Simulation summary

formula	system	functional	remark	result
system of two uncharged Al atoms in free space	most stable electronic state found, E = 0 for the dissociated atoms	scalar-relativistic LDA	not checked against measurements	two-body interaction energy at 0.1 Å separation 12473.7 eV; two-body interaction energy at 0.125 Å separation 8754.9 eV; two-body interaction energy at 0.15 Å separation 6459.3 eV; two-body interaction energy at 0.2 Å separation 3817.6 eV; two-body interaction energy at 0.25 Å separation 2404.6 eV; two-body interaction energy at 0.3 Å separation 1595.0 eV
2×1-reconstructed clean Si(001)	reaction SiH3CH3(g) → SiH2CH3* + H* (dissociative adsorption; SiH2CH3 goes to the P atom and H to the Si atom) at the two atoms of one dimer (bare Si and bare P), surface cell area 2.36 nm²	transition-state theory on HSE06-D3(BJ)//r2SCAN+rVV10	r2SCAN+rVV10 missed its lab check on barriers; its electronic state is in doubt	log rate (base 10, s⁻¹ per free site) with the gas at 1 Torr as the initial state, at 400 °C 1.7; log rate (base 10, s⁻¹ per free site) with the gas at 1 Torr as the initial state, at 600 °C 1.7; log rate (base 10, s⁻¹ per free site) with the gas at 1 Torr as the initial state, at 800 °C 1.8; log rate (base 10, s⁻¹ per free site) with the gas at 1 Torr as the initial state, at 1000 °C 1.8; log10 k (s⁻¹) for barrier crossing from the adsorbed state, 400 °C 10.2; log10 k (s⁻¹) for barrier crossing from the adsorbed state, 600 °C 10.6
amorphous InGaZnO4 of low density (4.75 g/cm³)	Zn atom (neighbours O at 1.89, 1.95, 2.00 and 2.01 Å; nearest metal Zn at 2.97 Å; 3.65 Å from the defect) at an O vacancy (charge +2; the missing O was bonded to 1 In, 1 Ga and 1 Zn; nearest metals Zn at 1.7 Å, In at 2.3 Å, Ga at 2.3 Å, Ga at 3.3 Å and Zn at 3.5 Å)	HSE06 on r2SCAN geometries	such values missed their lab check; a learned potential made the glass	⁶⁷Zn C_Q -15.3 MHz; η (EFG) 0.59
an isolated pair of neutral Na and Bi atoms	lowest electronic state found, head-on collision, by centre-of-mass energy	scalar-relativistic LDA	not checked against measurements	classical turning point at 300 eV 0.795 Å; classical turning point at 1000 eV 0.555 Å; classical turning point at 3000 eV 0.3823 Å